First-principles data

PdNiSi2 (palladium nickel silicide) (No. 11), +1.5% (001) biaxial strain, out-of-plane dimension fixed by WC -> near-Fermi-level density of states (DOS, window half-width ≈ 0.4 eV) 0.297 states/eV per atom
Ni4GeSi (No. 31) by AM05 -> near-Fermi-level density of states (DOS, window half-width ≈ 0.4 eV) 0.432 states/eV per atom
Ge2Si5C5 (No. 8), at p = 4.5 GPa by DFT (r2SCAN) -> near-Fermi-level density of states (DOS, window half-width ≈ 0.4 eV) 0.111 states/eV per atom
CuNi4GaSe8 (copper nickel gallium selenide) (No. 216), biaxially strained by +1.5% in the (110) plane by DFT-PBEsol -> near-Fermi-level density of states (DOS, window half-width ≈ 0.4 eV) 0.589 states/eV per atom, strain-induced change in total energy 3.113 meV per atom
Hf3VSi8 (hafnium vanadium silicide) (No. 21) by r2SCAN+rVV10 -> near-Fermi-level density of states (DOS, window half-width ≈ 0.4 eV) 0.256 states/eV per atom
GeSi3C3Sn (No. 156), at p = 1 GPa by WC -> near-Fermi-level density of states (DOS, window half-width ≈ 0.4 eV) 0.155 states/eV per atom
ReTiS2Se2 (No. 6) by DFT-PBE -> near-Fermi-level density of states (DOS, window half-width ≈ 0.4 eV) 0.467 states/eV per atom
Ag5LiF6 (silver lithium fluoride) (No. 164), biaxially strained by -1% in the (0001) plane by DFT-PBE -> near-Fermi-level density of states (DOS, window half-width ≈ 0.4 eV) 0.074 states/eV per atom, strain-induced change in total energy 0.735 meV per atom, average in-plane normal stress (+ tensile, − compressive) -0.545 GPa